Computed values

Ta2IrGa3 in P63/mmc by HSE06 -> electronic density of states near the Fermi level (within about 0.4 eV) 0.399 states/eV per atom
Hg₃Zn₃S₄Se₂ in Cm, neutral Hg antisite on the Se site (HgSe) (next to 1 Hg and 3 Zn), 36-atom supercell by PBEsol -> mean outward relaxation of the nearest neighbours around the defect 0.068 angstrom, maximum host-atom displacement 1.229 angstrom
LiTlZnSe₂ (110) in C2/m, 11.6 Å thin film by r2SCAN -> ionization energy 5.5 eV
L12 PtNi3 in Pm-3m, Rh substituting for Ni, 1 in 24 by r2SCAN -> electronic density of states near the Fermi level (within about 0.4 eV) 1.121 states/eV per atom, spin polarisation near the Fermi level -69.55 %, M_tot per cell 22.95 μB, maximum local spin moment 0.914 μB
PtZn2Al in P63/mmc, Sn substituting for Al, 1 in 8 by r2SCAN -> electronic density of states near the Fermi level (within about 0.4 eV) 0.204 states/eV per atom
Ga₂Al₂NP₃ in P1, neutral Ga antisite on the P site (GaP) (site 2 of 3), 32-atom supercell, elemental reference states by MS-PBEl (remark: doubtful: it includes the strain energy of another functional's geometry) -> formation energy 2.9 eV
Cs₂AgCoI₄Cl₂ in C2/m by r2SCAN -> volume per atom 37 Å3/atom
SrRuAlO6 in P312 by r2SCAN -> maximum local spin moment 0.616 μB
Na2Pb2S3 in P-1, Sn substituting for Pb, 1 in 10 by MS-B86bl -> computed largest spacing between adjacent energy levels near the Fermi level 1.480 eV, computed HOMO-LUMO energy gap ΔEHL 1.480 eV
Cu2Al in P-3m1, (10-10) surface, 10.7 Å film by LDA -> WF 4.7 eV
VCuZn₆ in P4/mmm, neutral Zn antisite on the vanadium site (Zn_{V}), 32-atom supercell, elemental reference states by r2SCAN (remark: doubtful) -> formation energy 0.2 eV
RuCo₂CuAl₄ in R3̄m by optB86b-vdW -> electronic density of states near the Fermi level (within about 0.4 eV) 0.554 states/eV per atom